Compound & Symmetry & System & Theory & Remark & Result \\
\hline
Bi2TbO4Br & P4/mmm, No. 123 & Bi on the Tb site (BiTb), in the growth that favours it most & r²SCAN with HSE06 band edges & further charges may be stable & defect formation energy of the +2 charge state for E_F at the valence band edge -1.14 eV; defect formation energy of the +1 charge state for E_F at the valence band edge -0.62 eV; defect formation energy of the 0 charge state for E_F at the valence band edge -0.02 eV \\
ScI3 (scandium iodide) & R-3, No. 148 & Sc-site Al (AlSc) & HSE06 hybrid DFT & - & ε(0/-1) − E_v 2.94 eV; E_c − ε(0/-1) 0.10 eV \\
HgCu2SiTe3S & Cm, No. 8 & Cu-site Co (CoCu), in the growth that favours it most & r²SCAN+rVV10 with HSE06 band edges & further charges may be stable & defect formation energy with E_F halfway between the VBM and CBM 1.16 eV \\
Ga2S3 (gallium(III) sulfide) & Imm2, No. 44 & Ga interstitial (Ga_{i}), in the growth that favours it most & r²SCAN with HSE06 band edges & - & defect formation energy of the -3 charge state for E_F at the valence band edge 9.85 eV \\
(011) beta-zinc oxalate surface & - & O-terminated, with O and C beneath, from the bulk band edges & HSE06 hybrid DFT & - & ionization potential 8.87 eV \\
monoclinic hafnium oxide & P21/c, No. 14 & Ca–N complex (CaHf–NO) & r2SCAN meta-GGA & - & ε(+3/+2) − E_v 0.17 eV; ε(+2/+1) − E_v 0.83 eV; ε(+1/0) − E_v 1.27 eV; ε(0/-2) − E_v 1.60 eV; ε(-2/-3) − E_v 1.78 eV \\
PrCuIn & P-62m & (10-10) surface, ending in Pr over Cu & r2SCAN meta-GGA & - & half the trace of the surface stress tensor (tensile positive) 0.8 N/m \\
Ba0.65Ca0.35WO4 & C2/c, No. 15 & random alloy & r2SCAN meta-GGA & - & mean Ba–O NN distance 2.73 Å; mean Ca–O NN distance 2.54 Å \\